We ran GGA-PBEsol on HfPt2Au intermetallic (space group I4/mmm, No. 139) and found that its elastic constant C13 is 184.3 GPa, its elastic constant C33 is 341.6 GPa, its elastic constant C44 is 116.4 GPa, its Poisson's ratio (Hill average) is 0.318, its longitudinal speed of sound in a polycrystal is 4.287 km/s and its transverse speed of sound in a polycrystal is 2.215 km/s.

When NaICl2 (space group C2/c, No. 15) (+2% (001) biaxial strain) is calculated with PBE0, the calculated smallest direct gap is 3.447 eV, the energy relative to the unstrained cell is 0.849 meV/atom and the mean in-plane stress, positive in tension is 0.198 GPa.